Computed values

| compound | symmetry | case | functional | remark | result |
|---|---|---|---|---|---|
| Ni2Al3 | P-3m1 | Al vacancy | RPBE | the same calculation in r2SCAN missed its lab check on diffusion in compounds | basal-plane migration energy 0.62 eV; activation enthalpy of diffusion perpendicular to c, ΔHf + ΔHm, at stoichiometry and 300 °C 3.21 eV; basal-plane migration barrier relative to the lowest metastable state on the path 0.53 eV; activation energy for migration along [001] 0.91 eV; Q∥c (formation plus migration), stoichiometric crystal at 300 °C 3.50 eV |
| gaseous Hf(SiMe3)(OMe)3 | - | name: trimethoxo(trimethylsilyl)hafnium | r²SCAN-D4//ωB97X-D3(BJ) | not checked against measurements | VIE 7.37 eV; adiabatic ionization energy (AIE) 6.71 eV |
| isolated neutral Sb–Re atom pair | - | zero of energy at infinitely separated atoms, lowest electronic state obtained | scalar-relativistic r²SCAN | not checked against measurements; lacks spin-orbit coupling, which matters here | interaction potential at an internuclear distance of 1.8 Å 7.435 eV; interaction potential at an internuclear distance of 2 Å 0.966 eV; interaction potential at an internuclear distance of 2.2 Å -1.444 eV; interaction potential at an internuclear distance of 2.4 Å -2.085 eV |
| Ge-doped InAs (F-43m, 6.6×10²⁰ cm⁻³, 3.7% of As sites substituted) | - | ordered neutral dopants, r2SCAN+rVV10 lattice parameters of the pristine host, spin-orbit coupling neglected | r2SCAN | not checked against measurements | εv − εF for the undoped host with a jellium background at matched hole concentration 0.203 eV |
| dopant–vacancy pair (Mg on Ti, vacancy on O) at the 180° domain wall parallel to (100) in tetragonal PbTiO3 | - | with a and b clamped to SrTiO3, charge 0, defect at (0.5, 0.5, 0.5) and (0.5, 0, 0.5) of the non-polar parent's cell, one defect per 65 Å² of wall | PBEsol on r²SCAN+rVV10 geometries | not checked against measurements | binding energy between defect and domain wall, Eb > 0 for attraction 0.439 eV; absolute energy difference between the two domains 0.001 eV |
| 4H-SiC(0001), with one OH on each top Si atom | - | - | r²SCAN+rVV10 | an idealized termination; a thin slab's edges, which may be those of its other face | VBM energy with respect to the vacuum level -5.78 eV; conduction band edge energy on the absolute vacuum scale -2.99 eV |
| the gas-phase reaction AlCl2(NHEt) → AlHCl2 + HN=CHMe | - | - | r²SCAN-D4//PBE0-D3(BJ) | not checked against measurements | ΔH_298K for the reaction 184.5 kJ mol⁻¹ |
| reaction Rh(acac)3* → Rh(CH3C(O)CHC(CH2)O)(acac)2* + H* on Rh(111) precovered with 23.5 B per nm² | - | 1.57 nm² cell, acac: acetylacetonate | RPBE//rev-vdW-DF2 | this method puts whole depositions too far uphill; the surface itself rearranges; the layer rearranges into a higher form than its reference, and a lower one may exist; the layer has a lower arrangement that the search missed; the search may have missed a lower arrangement of the layer | ΔE_rxn (species adsorbed separately) -1.50 eV |
| O_i in a-In-Ga-Zn-O (In:Ga:Zn = 2:1:2) | - | at a site where it rests at charge 0 as a peroxide ion, with O bonded to Ga at 1.93 Å, In at 2.32 Å, In at 2.50 Å, and O bonded to Ga at 1.99 Å, Zn at 2.05 Å | HSE06 (relaxed in HSE06) | a learned potential made the glass; not checked against measurements, and a related check on crystals missed; one site in one model; includes a lasting rearrangement of the glass | U_eff -0.86 eV |
| low-density amorphous InGaZnO4 (4.75 g/cm³) | - | O atom (bonded to 2 In and 1 Ga at 1.84 to 2.13 Å), pristine structure from quench run 4 | r²SCAN with semicore states | such values missed their lab check; a learned potential made the glass | ¹⁷O quadrupolar coupling constant C_Q 4.51 MHz |
| OH-terminated amorphous HfO2 (6.7 OH nm⁻²) | - | Hf atom (in Cl3Hf; bonded to 3 Cl, and to 2 O of the surface) of the adsorbed product of the step O-H* + HfCl4 → O-HfCl3* + HCl, areal coverage of 0.84 per square nanometer | HSE06 ΔSCF on r²SCAN+rVV10 geometries | not checked against measurements; one small patch, and a learned potential made the glass; the product may have lower forms; less sure for a transition metal in a compound | Hf 4f7/2 binding energy shift relative to Hf bonded to 4 Cl in gas-phase HfCl4 -3.05 eV |
| pristine Ru(0001) | - | triisobutylaluminium adsorbed, 1.57 nm² surface unit cell | r²SCAN+rVV10 | - | adsorption energy for molecular (undissociated) adsorption, negative if favorable -3.22 eV |